Ag<sub>2</sub>Ba<sub>3</sub>Te<sub>4</sub> [C2/m, monoclinic]
functional: r2SCAN+rVV10
shear modulus: 17.4 GPa
Young's modulus: 44.9 GPa
Poisson ratio: 0.29
density: 6.09 g/cm³
hydrostatic bulk modulus: 35.4 GPa
universal anisotropy index: 0.52

Al<sub>2</sub>InNi<sub>9</sub> [P4/mmm, tetragonal]
functional: r2SCAN meta-GGA
shear modulus: 89.8 GPa
Young's modulus: 233 GPa
Poisson ratio: 0.30
density: 8.37 g/cm³
hydrostatic bulk modulus: 191 GPa
universal anisotropy index: 1.2

VNb<sub>3</sub>AgS<sub>8</sub> [R3m, rhombohedral]
functional: r2SCAN+rVV10
shear modulus: 33.8 GPa
Young's modulus: 84.8 GPa
Poisson ratio: 0.25
density: 4.77 g/cm³
hydrostatic bulk modulus: 49.2 GPa
universal anisotropy index: 3.3

Pd<sub>6</sub>CrTe [P4/mmm, tetragonal]
functional: r2SCAN meta-GGA
shear modulus: 42.9 GPa
Young's modulus: 118 GPa
Poisson ratio: 0.37
density: 10.8 g/cm³
hydrostatic bulk modulus: 156 GPa
universal anisotropy index: 0.63

TiV3O9 [Cc]
functional: r2SCAN+U
shear modulus: 29.0 GPa
Young's modulus: 70.6 GPa
Poisson ratio: 0.22
density: 2.85 g/cm³
hydrostatic bulk modulus: 39.8 GPa
universal anisotropy index: 0.79

botallackite (Cu<sub>2</sub>O<sub>3</sub>H<sub>3</sub>Cl)
functional: r2SCAN+rVV10
shear modulus: 24.6 GPa
Young's modulus: 63.2 GPa
Poisson ratio: 0.29
density: 3.69 g/cm³
hydrostatic bulk modulus: 47.2 GPa
universal anisotropy index: 0.69
observed: density = 3.6 g/cm³ (botallackite, approximate)

Ca3GeTe4 [Pmn21]
functional: r2SCAN+rVV10
shear modulus: 24.1 GPa
Young's modulus: 59.8 GPa
Poisson ratio: 0.24
density: 4.66 g/cm³
hydrostatic bulk modulus: 38.6 GPa
universal anisotropy index: 1.1

InS<sub>2</sub>H [Pmn2<sub>1</sub>, orthorhombic]
functional: r2SCAN meta-GGA
shear modulus: 24.0 GPa
Young's modulus: 62.5 GPa
Poisson ratio: 0.30
density: 4.05 g/cm³
hydrostatic bulk modulus: 51.6 GPa
universal anisotropy index: 1.1

Al<sub>3</sub>Rh<sub>2</sub>CoZr<sub>2</sub>Hf [Amm2, orthorhombic]
functional: r2SCAN meta-GGA
shear modulus: 54.7 GPa
Young's modulus: 147 GPa
Poisson ratio: 0.34
density: 7.89 g/cm³
hydrostatic bulk modulus: 157 GPa
universal anisotropy index: 1.7

cubic double perovskite WMgPb<sub>2</sub>O<sub>6</sub>
functional: r2SCAN meta-GGA
shear modulus: 71.9 GPa
Young's modulus: 185 GPa
Poisson ratio: 0.29
density: 9.42 g/cm³
hydrostatic bulk modulus: 147 GPa
universal anisotropy index: 0.01
observed: WMgPb2O6 (C2221): density = 9190 kg/m³, or 9.19 g/cm³

SrCa6La [C2/m]
functional: r2SCAN meta-GGA
shear modulus: 8.9 GPa
Young's modulus: 22.8 GPa
Poisson ratio: 0.28
density: 2.17 g/cm³
hydrostatic bulk modulus: 17.4 GPa
universal anisotropy index: 3.8

MoTiS<sub>3</sub> [P2<sub>1</sub>/m, monoclinic]
functional: r2SCAN meta-GGA
shear modulus: 63.5 GPa
Young's modulus: 156 GPa
Poisson ratio: 0.23
density: 4.70 g/cm³
hydrostatic bulk modulus: 92.8 GPa
universal anisotropy index: 0.39

C<sub>3</sub>H<sub>3</sub>CsN<sub>2</sub>O<sub>3</sub>S [P2<sub>1</sub>/c, monoclinic]
functional: r2SCAN+rVV10
shear modulus: 8.8 GPa
Young's modulus: 22.9 GPa
Poisson ratio: 0.31
density: 2.76 g/cm³
hydrostatic bulk modulus: 19.0 GPa
universal anisotropy index: 1.3

Ga<sub>3</sub>Co<sub>2</sub>Ti<sub>3</sub> [P-62m, hexagonal]
functional: r2SCAN meta-GGA
shear modulus: 84.3 GPa
Young's modulus: 212 GPa
Poisson ratio: 0.26
density: 6.87 g/cm³
hydrostatic bulk modulus: 144 GPa
universal anisotropy index: 0.12

La<sub>7</sub>SiBi<sub>2</sub>N<sub>2</sub> [I4/mmm, tetragonal]
functional: r2SCAN+rVV10
shear modulus: 34.1 GPa
Young's modulus: 87.2 GPa
Poisson ratio: 0.28
density: 7.23 g/cm³
hydrostatic bulk modulus: 65.4 GPa
universal anisotropy index: 0.39

Sc2HfSi2 [P4/mbm]
functional: r2SCAN meta-GGA
shear modulus: 71.7 GPa
Young's modulus: 176 GPa
Poisson ratio: 0.23
density: 5.70 g/cm³
hydrostatic bulk modulus: 103 GPa
universal anisotropy index: 0.74

BiLa<sub>3</sub>Te<sub>2</sub> [Immm, orthorhombic]
functional: r2SCAN+rVV10
shear modulus: 29.2 GPa
Young's modulus: 74.9 GPa
Poisson ratio: 0.28
density: 7.04 g/cm³
hydrostatic bulk modulus: 57.9 GPa
universal anisotropy index: 3.1

kesterite SnZnAg<sub>2</sub>S<sub>4</sub>
functional: r2SCAN meta-GGA
shear modulus: 17.0 GPa
Young's modulus: 46.8 GPa
Poisson ratio: 0.37
density: 4.77 g/cm³
hydrostatic bulk modulus: 61.4 GPa
universal anisotropy index: 0.94
observed: density = 4.822 g/cm³ (pirquitasite, X-ray density, natural mineral)

V<sub>4</sub>Bi<sub>6</sub>CaO<sub>20</sub> [P-1, triclinic]
functional: r2SCAN meta-GGA
shear modulus: 31.1 GPa
Young's modulus: 77.6 GPa
Poisson ratio: 0.25
density: 6.64 g/cm³
hydrostatic bulk modulus: 48.8 GPa
universal anisotropy index: 1.7

Pt<sub>2</sub>NiTi [P4/mmm, tetragonal]
functional: r2SCAN meta-GGA
shear modulus: 121 GPa
Young's modulus: 311 GPa
Poisson ratio: 0.29
density: 14.8 g/cm³
hydrostatic bulk modulus: 243 GPa
universal anisotropy index: 0.30

VTl<sub>2</sub>KSe<sub>4</sub> [I-42m, tetragonal]
functional: r2SCAN+rVV10
shear modulus: 7.5 GPa
Young's modulus: 20.4 GPa
Poisson ratio: 0.36
density: 5.81 g/cm³
hydrostatic bulk modulus: 24.3 GPa
universal anisotropy index: 4.8

MgMn5O9F [P1]
functional: r2SCAN+U
shear modulus: 49.7 GPa
Young's modulus: 122 GPa
Poisson ratio: 0.22
density: 4.13 g/cm³
hydrostatic bulk modulus: 59.0 GPa
universal anisotropy index: 3.3

Al<sub>2</sub>Ga<sub>3</sub>Ag<sub>6</sub> [R-3m, rhombohedral]
functional: r2SCAN meta-GGA
shear modulus: 17.3 GPa
Young's modulus: 48.8 GPa
Poisson ratio: 0.41
density: 8.18 g/cm³
hydrostatic bulk modulus: 93.2 GPa
universal anisotropy index: 3.7

Sn<sub>3</sub>Ti<sub>5</sub>Si [P6<sub>3</sub>/mcm, hexagonal]
functional: r2SCAN meta-GGA
shear modulus: 83.8 GPa
Young's modulus: 204 GPa
Poisson ratio: 0.22
density: 6.45 g/cm³
hydrostatic bulk modulus: 121 GPa
universal anisotropy index: 0.02